First-principles data

According to r2SCAN+U+rVV10 fit to orders, Monte Carlo, Mn4NBr5 (I41/a) (transition: Néel) has a Néel temperature by the fit to orders of 72 K. According to DFT-PBE, Ag5S4Tl (Cmc21) has a density of 6.63 g/cm³, an energy above competing phases of 104 meV/atom, a cohesive energy of 2.71 eV/atom and a states at Fermi level of 0.46 per eV per atom. According to DFT (r2SCAN), barium uranate(IV) (Imma) has a theoretical band gap of 0.47 eV. According to hybrid DFT (HSE06), Ag3Au5S4 (P1) has a theoretical band gap of 0.46 eV. According to r2SCAN+U, GeVF6 (R-3) (remark: the magnetic order is undecided) has a largest atomic moment of 2.31 μB, a magnetisation of 0.36 T and a lead of parallel spins over the best other order of -0.2 meV per magnetic atom. According to r2SCAN+rVV10, Br4F7Mg2Rb3 (I4/mmm) has a density of 3.89 g/cm³ and a cohesive energy of 3.75 eV/atom. According to DFT (r2SCAN), Ga2Gd (P6/mmm) has a theoretical band gap of 0.00 eV. According to DFT (r2SCAN), C2CsFeO6 (R-3c) has a net moment of 0.00 μB per atom. According to DFT (r2SCAN), Ba3AsAt3 (P21/m) has a volume of 49.3 Å³ per atom. At the DFT (r2SCAN) level, SmZn2 (Fd-3m) (remark: 4f levels left out) shows a theoretical band gap of 0.00 eV. According to DFT (r2SCAN), B7Mg2Ni20 (Fm-3m) has an energy of formation of -0.22 eV per atom. At the r2SCAN+U level, Cr2F5KO (P4/mmm) shows a density of 3.62 g/cm³ and an energy above competing phases of 118 meV/atom. According to DFT (r2SCAN), ThAuIn (F-43m) has a Bader charge of Au of -1.71 e. According to DFT (r2SCAN), sodium orthovanadate (Pmn21) has a density of 2.61 g/cm³, an energy above competing phases of -82 meV/atom and a cohesive energy of 4.75 eV/atom. Experiment gives Na3VO4 (cubic) a density of 2.722 g/cm³. According to hybrid DFT (HSE06), rubidium hydroxide (R3m) has a theoretical least direct gap of 5.08 eV. At the hybrid DFT (HSE06) level, FO2Sb (Cmc21) shows a theoretical band gap of 3.56 eV.